{"compound": "AlAu₅", "space_group": "P6̄2m", "method": "MACE-MPA-0 (machine-learned potential)", "Voigt–Reuss–Hill shear modulus [GPa]": 14.29, "Young's modulus E in the Hill approximation [GPa]": 41.40, "second-order elastic constant C11 [GPa]": 143.1, "second-order elastic constant C12 [GPa]": 121.1, "second-order elastic constant C13 [GPa]": 125.7, "second-order elastic constant C33 [GPa]": 180.6}